Computed values

Q: What does PBEsol give for an iron dopant on a nickel site (Fe_Ni) (next to 2 Co, 8 Ni and 2 Pd) in Co7Pd4Ni5 (Pmm2) (doped with 10% iron)?
A: The DOS near E_F (about ±0.4 eV) is 1.072 states/eV per atom, the spin polarization near E_F is -67.32 %, the net spin magnetic moment per cell is 36.19 μB and the maximum atom-resolved spin moment is 2.800 μB.

Task: estimate the PBEsol result for Y2CoNi3Ge4 (P-4m2).
Answer: DOS near E_F (about ±0.4 eV) 0.557 states/eV per atom, spin polarization near E_F -0.05 % and maximum atom-resolved spin moment 0.648 μB

Q: What does SOGGA give for the neutral platinum vacancy (V_Pt) in ZrMnPt2 (P4/mmm) (cell size N_atoms = 32)?
A: The DOS near E_F (about ±0.4 eV) is 0.597 states/eV per atom, the spin polarization near E_F is -75.91 %, the net spin magnetic moment per cell is 23.19 μB and the maximum atom-resolved spin moment is 3.159 μB.

Task: estimate the r2SCAN result for a silver dopant on a zinc site (Ag_Zn) in Rh2ZnSn4 (R-3m) (1 out of 4).
Answer: DOS near E_F (about ±0.4 eV) 0.394 states/eV per atom

Task: estimate the AM05 result for neutral interstitial boron (B_i) in Ti6NO2 (P-31m) (cell size N_atoms = 27).
Answer: DOS near E_F (about ±0.4 eV) 0.565 states/eV per atom

Q: What does LDA give for As substituting for Cu in L12 PdCu3 (Pm-3m) (8.33% As)?
A: The DOS near E_F (about ±0.4 eV) is 0.274 states/eV per atom.

Q: What does r2SCAN give for a zinc dopant on a niobium site (Zn_Nb) (site 1 of 3) in 4H-NbSe2 (doped with 25% zinc)?
A: The DOS near E_F (about ±0.4 eV) is 0.620 states/eV per atom.

Q: What does PBEsol give for a nickel dopant on an iron site (Ni_Fe) in TiMnFe2Ir2Al2 (P-4m2) (1 out of 8)?
A: The DOS near E_F (about ±0.4 eV) is 0.511 states/eV per atom, the spin polarization near E_F is 61.66 %, the net spin magnetic moment per cell is 14.03 μB and the maximum atom-resolved spin moment is 2.910 μB.

Task: estimate the BLYP result for HfTiGe (P4/nmm).
Answer: DOS near E_F (about ±0.4 eV) 0.793 states/eV per atom

Q: What does HSE06 give for Y4TeSe2 (R-3m)?
A: The DOS near E_F (about ±0.4 eV) is 0.467 states/eV per atom.

Q: What does PBEsol give for an aluminum dopant on a zinc site (Al_Zn) (next to 8 Hf, 1 Pt and 5 Zn) in Hf5PtZn4 (P4/mmm) (1 out of 16)?
A: The DOS near E_F (about ±0.4 eV) is 0.596 states/eV per atom.

Task: estimate the rev-vdW-DF2 result for Pd3AuTe8 (C2/m).
Answer: DOS near E_F (about ±0.4 eV) 0.494 states/eV per atom

Task: estimate the HSE06 result for La5Pd2Ga (Fmmm).
Answer: DOS near E_F (about ±0.4 eV) 0.818 states/eV per atom

Task: estimate the HSE03 result for TiN.
Answer: DOS near E_F (about ±0.4 eV) 0.342 states/eV per atom

Q: What does PBEsol give for Y4Zn3Sn (R-3m)?
A: The DOS near E_F (about ±0.4 eV) is 0.699 states/eV per atom.

Task: estimate the PBEsol result for Br substituting for S (6-fold site) in Nb3S4 (P63/m) (4.17% Br).
Answer: DOS near E_F (about ±0.4 eV) 0.399 states/eV per atom

Task: estimate the rev-vdW-DF2 result for Pb2TiNbO6 (P4/mmm).
Answer: DOS near E_F (about ±0.4 eV) 0.271 states/eV per atom

Q: What does HSE03 give for TiCo6Si6 (P6/mmm)?
A: The DOS near E_F (about ±0.4 eV) is 0.274 states/eV per atom, the spin polarization near E_F is -3.38 % and the maximum atom-resolved spin moment is 0.689 μB.

Task: estimate the rVV10 result for Ni substituting for Pt in a sheet of PtPdTe3S (1 in 4).
Answer: DOS near E_F (about ±0.4 eV) 0.508 states/eV per atom

Q: What does MS0 give for a gadolinium dopant on a cadmium site (Gd_Cd) in rock-salt CdO (1 out of 16)?
A: The DOS near E_F (about ±0.4 eV) is 0.037 states/eV per atom, the spin polarization near E_F is -0.10 %, the net spin magnetic moment per cell is 6.997 μB and the maximum atom-resolved spin moment is 6.814 μB.

Q: What does r2SCAN give for TiV4W (F-43m)?
A: The DOS near E_F (about ±0.4 eV) is 1.400 states/eV per atom.

Task: estimate the PBEsol result for ZrTi2Ni4Ge4 (Imm2).
Answer: DOS near E_F (about ±0.4 eV) 0.545 states/eV per atom and mixing energy relative to Zr3Ni4Ge4 and Ti3Ni4Ge4 in the Immm structure 13.94 meV per atom

Q: What does vdW-DF2 give for the neutral selenium vacancy (V_Se) (next to 1 Ag and 3 In) in AgIn4SbSe8 (R3m) (cell size N_atoms = 28)?
A: The DOS near E_F (about ±0.4 eV) is 0.203 states/eV per atom.

Task: estimate the r2SCAN+rVV10 result for a titanium dopant on a tungsten site (Ti_W) in D019 WCo3 (P63/mmc) (1 out of 6).
Answer: DOS near E_F (about ±0.4 eV) 0.571 states/eV per atom, spin polarization near E_F -10.09 %, net spin magnetic moment per cell 8.181 μB and maximum atom-resolved spin moment 0.691 μB

Q: What does AM05 give for Y substituting for Sc in ScRhIn5 (P4/mmm) (1 in 4)?
A: The DOS near E_F (about ±0.4 eV) is 0.353 states/eV per atom.

Q: What does PBEsol+D3 give for In3Sn3GaBi (Pmm2)?
A: The DOS near E_F (about ±0.4 eV) is 0.477 states/eV per atom.

Q: What does r2SCAN+SOC give for the neutral tellurium vacancy (V_Te) (site 1 of 5) in Pt5S2Se3Te5 (P3m1) (cell size N_atoms = 60)?
A: The DOS near E_F (about ±0.4 eV) is 0.288 states/eV per atom.

Q: What does r2SCAN give for Au4GeBi2 (P21/m)?
A: The DOS near E_F (about ±0.4 eV) is 0.380 states/eV per atom.

Task: estimate the PBEsol result for a platinum dopant on a copper site (Pt_Cu) (site 1 of 3) in Ca4Cu3Al (Pmm2) (1 out of 12).
Answer: DOS near E_F (about ±0.4 eV) 0.646 states/eV per atom

Task: estimate the r2SCAN result for a chlorine dopant on an oxygen site (Cl_O) (4-fold site) in RhPt2ZnO6 (Cmmm) (1 out of 18).
Answer: DOS near E_F (about ±0.4 eV) 0.221 states/eV per atom, net spin magnetic moment per cell 0.035 μB and maximum atom-resolved spin moment 0.233 μB

Q: What does r2SCAN give for Zr7TiCo4 (P1) (intermediate pair configuration)?
A: The DOS near E_F (about ±0.4 eV) is 1.054 states/eV per atom and the E(pair) − E(isolated defects) is -0.040 eV.

Q: What does r2SCAN give for a manganese dopant on a tin site (Mn_Sn) in romarchite (SnO) (1 out of 16)?
A: The DOS near E_F (about ±0.4 eV) is 0.023 states/eV per atom, the spin polarization near E_F is -0.07 %, the net spin magnetic moment per cell is 5 μB and the maximum atom-resolved spin moment is 4.224 μB.